{"formula": "Ar diffusion along the coincidence interface of Rh(111) with Ti-terminated TiN(111)", "case": "matched at 16:13 surface cells, rotated by 13.9°, TiN strained by -0.4% and -0.4%", "xc": "RPBE", "remark": "the same calculation in r2SCAN missed its lab check; an idealized interface", "Em(Ar_Rh–V_Rh) along [-101] [eV]": 2.07, "Em(Ar_Rh–V_Rh) along [1-21] [eV]": 2.07}